{"formula": "Sc3FeS6", "sg": "R-3, no. 148", "case": "ferromagnetic configuration", "xc": "HSE06", "remark": "doubtful: it includes the strain energy of another functional's geometry", "ΔH_f [eV/atom]": -1.57}
{"formula": "Hf3W", "sg": "Immm, no. 71", "xc": "TPSS", "remark": "doubtful: it includes the strain energy of another functional's geometry", "ΔH_f [eV/atom]": 0.09}
{"formula": "ordered Mg0.5Hg0.5Se0.5Te0.5", "sg": "P3m1, no. 156", "xc": "r²SCAN", "ΔH_f [eV/atom]": -0.70}
{"formula": "HfPdSi", "sg": "Pnma, no. 62", "xc": "PET-MAD-S 1.6 (machine-learned potential)", "ΔH_f [eV/atom]": -0.98}
{"formula": "V3S3Se2Te", "sg": "P3m1, no. 156", "xc": "r2SCAN+D3(BJ)", "remark": "doubtful: it includes the strain energy of another functional's geometry", "ΔH_f [eV/atom]": -0.89}
{"formula": "MnFeRhGe", "sg": "F-43m", "xc": "LDA", "remark": "doubtful: it includes the strain energy of another functional's geometry", "ΔH_f [eV/atom]": -0.19}
{"formula": "PdAu2Al4", "sg": "R-3m, no. 166", "xc": "SCAN", "remark": "doubtful: it includes the strain energy of another functional's geometry", "ΔH_f [eV/atom]": -0.66}
{"formula": "HfPt3Se5Te3", "sg": "P3m1, no. 156", "xc": "PET-OMAD-S (machine-learned potential)", "remark": "doubtful: it includes the strain energy of another functional's geometry", "ΔH_f [eV/atom]": -0.49}
{"formula": "K2NbBr2I4", "sg": "I4/mmm, no. 139", "xc": "PBEsol", "ΔH_f [eV/atom]": -1.19}
{"formula": "TaWMo2S8", "sg": "Cm, no. 8", "xc": "r²SCAN", "remark": "doubtful: it includes the strain energy of another functional's geometry", "ΔH_f [eV/atom]": -1.01}
{"formula": "LaNiO6Cl", "sg": "P312, no. 149", "xc": "HSE06", "remark": "not the ground state", "ΔH_f [eV/atom]": -0.92}
{"formula": "ordered CuS0.8Te0.2", "sg": "I-4, no. 82", "xc": "HSE06", "remark": "doubtful: it includes the strain energy of another functional's geometry", "ΔH_f [eV/atom]": -0.07}
{"formula": "ordered Zr0.5Ti0.5C", "sg": "P-3m1, no. 164", "xc": "LDA", "ΔH_f [eV/atom]": -0.86}
{"formula": "Nb12AlSi5C6", "sg": "P-62m, no. 189", "xc": "OFR2", "remark": "doubtful: it includes the strain energy of another functional's geometry", "ΔH_f [eV/atom]": -0.62}
{"formula": "MgAuSn2", "sg": "Cmcm", "xc": "HSE06", "remark": "doubtful: it includes the strain energy of another functional's geometry", "ΔH_f [eV/atom]": -0.13}
{"formula": "Ta2CoSi2", "sg": "P4/mbm, no. 127", "xc": "r²SCAN", "ΔH_f [eV/atom]": -0.44}